compound & system & method & remark & result \\
\hline
amorphous In-Ga-Zn oxide (In:Ga:Zn = 1:3:6) & Zn atom (bonded to 4 O; 1.91 Å from the defect) at an O vacancy (charge +2; the missing O was bonded to 2 Ga and 1 Zn; nearest metals Ga at 1.8 Å, Zn at 1.9 Å, Ga at 2.7 Å, In at 3.1 Å and Zn at 3.1 Å) & LAK on r²SCAN geometries & such values missed their lab check; a learned potential made the glass & ⁶⁷Zn NQCC (C_Q) 40.6 MHz \\
amorphous GaZnO_x (Ga/Zn = 1/5) & Zn atom (bonded to 4 O; 3.99 Å from the defect) at an O vacancy (charge +2; the missing O was bonded to 1 Ga and 3 Zn; nearest metals Zn at 2.3 Å, Zn at 2.4 Å, Zn at 2.5 Å, Ga at 3.1 Å and Zn at 3.4 Å) & r²SCAN & such values missed their lab check; a learned potential made the glass; includes a lasting rearrangement of the glass & ⁶⁷Zn NQCC (C_Q) -15.4 MHz; η (EFG) 0.29 \\
amorphous InZnO_x (In/Zn = 1/2) & Zn atom (bonded to 4 O; to 5 O without the defect; 2.11 Å from the defect) at an O vacancy with one H 2.5 Å away (charge -1; as H on metal; the missing O was bonded to 1 In and 3 Zn; the metals nearest to the vacant site are In at 1.6 Å, Zn at 1.8 Å, Zn at 1.8 Å, Zn at 2.1 Å and In at 3.4 Å) & LAK on r²SCAN geometries & such values missed their lab check; a learned potential made the glass; it may ionize in a larger cell; metals trap two of the electrons, and in HSE06 such forms are almost never as stable as charge +1 & ⁶⁷Zn NQCC (C_Q) -9.7 MHz \\
amorphous GaZnO_x (Ga/Zn = 1/2) & Zn atom (bonded to 4 O; 3.77 Å from the defect) (the higher in coupling of 2 such) at an O vacancy with one H 3.8 Å away (charge -1; as H on metal; the missing O was bonded to 2 Ga and 1 Zn; the metals nearest to the vacant site are Zn at 1.7 Å, Ga at 1.8 Å, Zn at 2.1 Å, Zn at 2.4 Å and Zn at 2.8 Å) & r²SCAN & such values missed their lab check; a learned potential made the glass; metals trap two of the electrons, and in HSE06 such forms are almost never as stable as charge +1 & ⁶⁷Zn NQCC (C_Q) 35.9 MHz; η (EFG) 0.60 \\
amorphous InZnO_x (In/Zn = 1/5) & Zn atom (bonded to 4 O; 3.59 Å from the defect) at an O vacancy (charge 0; the missing O was bonded to 2 In and 2 Zn; nearest metals In at 1.2 Å, Zn at 2.0 Å, In at 2.5 Å, Zn at 2.7 Å and Zn at 3.6 Å) & r²SCAN & such values missed their lab check; a learned potential made the glass & ⁶⁷Zn NQCC (C_Q) -17.5 MHz; η (EFG) 0.42 \\
amorphous 2:1:3 indium-gallium-zinc oxide & Zn atom (bonded to 4 O at 1.88 to 2.03 Å), pristine structure from quench run 6 & LAK on r²SCAN geometries & such values missed their lab check; a learned potential made the glass & ⁶⁷Zn NQCC (C_Q) 22.0 MHz \\
amorphous InZnO_x (In/Zn = 1/3) & Zn atom (with a share of the trapped electrons; neighbours O at 1.92 and 1.94 Å; nearest metal Zn at 2.39 Å; 1.74 Å from the defect) at an O vacancy with one H 3.9 Å away (charge -1; as H on metal; the missing O was bonded to 1 In and 3 Zn; the metals nearest to the vacant site are Zn at 1.5 Å, Zn at 1.7 Å, Zn at 1.8 Å, Zn at 2.6 Å and Zn at 2.9 Å) & LAK on r²SCAN geometries & such values missed their lab check; a learned potential made the glass; metals trap two of the electrons, and in HSE06 such forms are almost never as stable as charge +1 & ⁶⁷Zn NQCC (C_Q) 45.0 MHz; η (EFG) 0.26 \\
amorphous InZnO_x (In/Zn = 2/1) & Zn atom (bonded to 5 O; 2.36 Å from the defect) at interstitial H (charge -1; as a hydroxyl; nearest metals Zn at 2.4 Å, Zn at 2.5 Å, Zn at 2.5 Å, Zn at 2.6 Å and In at 3.0 Å) & HSE06 on r²SCAN geometries & such values missed their lab check; a learned potential made the glass; it may ionize in a larger cell; metals trap two of the electrons, and in HSE06 such forms are almost never as stable as charge +1 & ⁶⁷Zn NQCC (C_Q) -12.0 MHz \\
amorphous GaZnO_x (Ga/Zn = 2/1) & Zn atom (bonded to 5 O; to 6 O without the defect; 3.72 Å from the defect) at interstitial H (charge -1; as a hydroxyl; nearest metals Ga at 2.5 Å, Zn at 2.5 Å, Zn at 2.5 Å, Zn at 2.6 Å and Ga at 2.7 Å) & r²SCAN & such values missed their lab check; a learned potential made the glass; metals trap two of the electrons; includes a lasting rearrangement of the glass & ⁶⁷Zn NQCC (C_Q) 23.3 MHz; η (EFG) 0.58 \\
amorphous GaZnO_x (Ga/Zn = 1/1) & Zn atom (bonded to 4 O; 3.97 Å from the defect) at an O vacancy (charge 0; the missing O was bonded to 1 Ga and 2 Zn; nearest metals Ga at 1.5 Å, Zn at 1.6 Å, Zn at 1.7 Å, Zn at 3.5 Å and Zn at 3.6 Å) & r²SCAN & such values missed their lab check; a learned potential made the glass & ⁶⁷Zn NQCC (C_Q) -16.5 MHz; η (EFG) 0.78 \\
amorphous 1:1:4 indium-gallium-zinc oxide & Zn atom (bonded to 4 O; 2.96 Å from the defect) at an O vacancy (charge 0; the missing O was bonded to 3 Zn; nearest metals Zn at 1.6 Å, Zn at 1.7 Å, Zn at 2.1 Å, Zn at 3.0 Å and Zn at 3.0 Å) & LAK on r²SCAN geometries & such values missed their lab check; a learned potential made the glass & ⁶⁷Zn NQCC (C_Q) 14.2 MHz \\
amorphous In-Ga-Zn oxide (In:Ga:Zn = 5:1:6) & Zn atom (bonded to 4 O at 1.90 to 2.08 Å), defect-free, quenched sample 7 & LAK on r²SCAN geometries & such values missed their lab check; a learned potential made the glass & ⁶⁷Zn NQCC (C_Q) -24.0 MHz \\